r²SCAN + T-matrix and Boltzmann transport gives a Mo$_{C}$ center in 4H-carborundum in P6$_{3}$mc, #186 (4H, C h-site, q = 0, off-site relaxed Mo, akin to an interstitial plus adjacent vacancy, n$_{def}$ = 1 × 10^20 cm^-3, directional average) (remark: this method missed its lab check) a relative lowering of the 300 K lattice thermal conductivity of 68 % and a 1/κ$_{defective}$ − 1/κ$_{pristine}$ at room temperature of 5.0 m K/kW.